DFT results

According to HSEsol, lithium aluminum disulfide [#115] has an average volume per atom of 19 A^3/atom.
According to r2SCANh, Ag2BeS2 [#72] has an average volume per atom of 17 A^3/atom.
According to HSEsol, Li2Se4SiZn [#33] has an average volume per atom of 22 A^3/atom.
At the r2SCAN+rVV10 level, BiBrMnO2 [#99] shows an average volume per atom of 20 A^3/atom.
At the r2SCAN+rVV10 level, HgPtSe3 [#12] shows an average volume per atom of 23 A^3/atom.
At the r2SCAN+U level, Sr5La2Mn2O10 [I4/mmm] shows an average volume per atom of 16 A^3/atom.
At the r2SCANh level, MgCN2 [R-3m] shows an average volume per atom of 11 A^3/atom.
According to r2SCAN, F6KPd2Rb [#31] has an average volume per atom of 16 A^3/atom.